Within PBEsol on HSE06 bands + spin-orbit coupling, Sc2CS in R3m (remark: doubtful) is found to have an average μ_h in the strain plane at 300 K of 70.65 cm²/Vs and a p-type carrier mobility at 300 K, perpendicular to the plane of applied strain of 196.5 cm²/Vs. Within PBEsol on HSE06 bands + spin-orbit coupling, AlSiS in R-3m is found to have an average μ_h in the strain plane at 300 K of 144.3 cm²/Vs and a p-type carrier mobility at 300 K, perpendicular to the plane of applied strain of 0.000 cm²/Vs. Within PBEsol on HSE06 bands + spin-orbit coupling, ZrTiS4 in P-3m1 (-0.75% biaxial strain in the (0001) plane) (remark: doubtful) is found to have an average μ_h in the strain plane at 300 K of 20.80 cm²/Vs.